First-principles data

sillenite-type Bi$_{12}$GeO$_{20}$, oxygen self-interstitial / r2SCAN with HSE06 band edges (remark: further charges may be stable) / (0/−2) thermodynamic transition level above the valence band edge: 1.53 eV / (0/−2) thermodynamic transition level below the conduction band edge: 2.09 eV
NaO$_8$Ta$_3$ (Ibam, No. 72), sodium-on-tantalum antisite, on the 8j site with fractional coordinates 0.24, 0.26, 0 / r2SCAN with HSE06 band edges / (+4/+3) thermodynamic transition level above the valence band edge: 0.61 eV / (+4/+3) thermodynamic transition level below the conduction band edge: 3.62 eV
O$_7$TaY$_3$ (C222$_1$, No. 20), tungsten atom occupying a tantalum lattice site / r2SCAN with HSE06 band edges (remark: further charges may be stable) / (+1/0) thermodynamic transition level above the valence band edge: 3.51 eV / (+1/0) thermodynamic transition level below the conduction band edge: 1.64 eV / (0/−2) thermodynamic transition level above the valence band edge: 4.11 eV / (0/−2) thermodynamic transition level below the conduction band edge: 1.04 eV / (−2/−3) thermodynamic transition level above the valence band edge: 4.33 eV / (−2/−3) thermodynamic transition level below the conduction band edge: 0.82 eV
zinc-blende BP (F-43m), B on P's site / DFT-HSE06 (remark: further charges may be stable) / (0/−1) thermodynamic transition level above the valence band edge: 0.56 eV / (0/−1) thermodynamic transition level below the conduction band edge: 1.41 eV / (−1/−2) thermodynamic transition level above the valence band edge: 1.04 eV / (−1/−2) thermodynamic transition level below the conduction band edge: 0.93 eV
orthorhombic perovskite barium metatitanate, oxygen self-interstitial / DD-RSH-CAM (remark: further charges may be stable; By its imaginary polar vibration the perfect crystal would distort at 0 K, and these numbers are for the undistorted form) / (+1/0) thermodynamic transition level above the valence band edge: 1.28 eV / (+1/0) thermodynamic transition level below the conduction band edge: 3.65 eV / (0/−2) thermodynamic transition level above the valence band edge: 3.55 eV / (0/−2) thermodynamic transition level below the conduction band edge: 1.38 eV
AlIn$_3$Sb$_4$ (P$\bar{4}$3m, No. 215), missing indium atom / DFT-HSE06 / (+3/+1) thermodynamic transition level above the valence band edge: 0.08 eV / (+3/+1) thermodynamic transition level below the conduction band edge: 0.75 eV / (+1/−2) thermodynamic transition level above the valence band edge: 0.48 eV / (+1/−2) thermodynamic transition level below the conduction band edge: 0.36 eV / (−2/−3) thermodynamic transition level above the valence band edge: 0.56 eV / (−2/−3) thermodynamic transition level below the conduction band edge: 0.28 eV
c-boron monoarsenide, beryllium–carbon complex (Be$_{\mathrm{B}}$–C$_{\mathrm{As}}$) / DFT-HSE06 / (0/−1) thermodynamic transition level above the valence band edge: 0.13 eV / (0/−1) thermodynamic transition level below the conduction band edge: 1.70 eV
As$_4$HgMgSn$_2$ (I$\bar{4}$, No. 82), missing tin atom, Wyck. 2d, x/a = 0, y/b = 0.5, z/c = 0.75 / DFT-HSE06 (remark: further charges may be stable) / (+2/0) thermodynamic transition level above the valence band edge: 0.14 eV / (+2/0) thermodynamic transition level below the conduction band edge: 0.31 eV
zirconium(IV) fluoride (P2$_1$/c, No. 14), niobium atom occupying a zirconium lattice site / DFT-HSE06 / (0/−1) thermodynamic transition level above the valence band edge: 6.86 eV / (0/−1) thermodynamic transition level below the conduction band edge: 0.98 eV
CuInO$_8$W$_2$ (C2/c, No. 15), niobium atom occupying a tungsten lattice site / r2SCAN with HSE06 band edges / (0/−1) thermodynamic transition level above the valence band edge: 0.09 eV / (0/−1) thermodynamic transition level below the conduction band edge: 1.59 eV
Sr3Mg2Cu2As4 (P-3m1), Pm on Sr's site, site 1a at 0 0 0 / DFT-HSE06 (remark: 4f levels left out) / (+1/0) thermodynamic transition level above the valence band edge: 0.65 eV / (+1/0) thermodynamic transition level below the conduction band edge: 0.34 eV / (0/−1) thermodynamic transition level above the valence band edge: 0.95 eV / (0/−1) thermodynamic transition level below the conduction band edge: 0.05 eV
CdCu$_2$S$_2$Se$_2$Si (C2, No. 5), phosphorus atom occupying a silicon lattice site / DFT-HSE06 / (+1/0) thermodynamic transition level above the valence band edge: 1.51 eV / (+1/0) thermodynamic transition level below the conduction band edge: 0.35 eV / (0/−1) thermodynamic transition level above the valence band edge: 1.58 eV / (0/−1) thermodynamic transition level below the conduction band edge: 0.28 eV
GeHg$_2$O$_4$ (Fddd, No. 70), fluorine atom occupying an oxygen lattice site / r2SCAN+rVV10 with HSE06 band edges / (+1/0) thermodynamic transition level above the valence band edge: 2.24 eV
N$_3$NbSr$_2$ (C2/c, No. 15), niobium self-interstitial / r2SCAN with HSE06 band edges / (+5/+3) thermodynamic transition level above the valence band edge: 1.34 eV / (+5/+3) thermodynamic transition level below the conduction band edge: 2.02 eV / (+3/+2) thermodynamic transition level above the valence band edge: 1.60 eV / (+3/+2) thermodynamic transition level below the conduction band edge: 1.75 eV / (+2/+1) thermodynamic transition level above the valence band edge: 2.00 eV / (+2/+1) thermodynamic transition level below the conduction band edge: 1.36 eV
Ca2LaNbO6 (Pc), Ca vacancy, site 2a at 0.23 0.25 0.75 / r2SCAN with HSE06 band edges (remark: further charges may be stable) / (−1/−2) thermodynamic transition level above the valence band edge: 1.19 eV / (−1/−2) thermodynamic transition level below the conduction band edge: 3.91 eV
MgMoTeO6 (P21212), interstitial H / DFT-HSE06 / (0/−1) thermodynamic transition level above the valence band edge: 4.00 eV / (0/−1) thermodynamic transition level below the conduction band edge: 0.19 eV